monoclinic ZrO2 (P21/c), Hf on Zr's site next to interstitial O, charge +1, spin 1/2, about C1 symmetry, nucleus: Zr with 7 O at 2.07 to 2.27 Å, 3.23 Å from the atom with the most spin
functional: r2SCAN on HSE06 geometries
remark: this charge is never the stable one; the isotropic part lacks core polarization; in a test radical the isotropic part was over 25% off the all-electron value
⁹¹Zr dipolar hyperfine term T (A∥ = a_iso + 2T): -0.45 MHz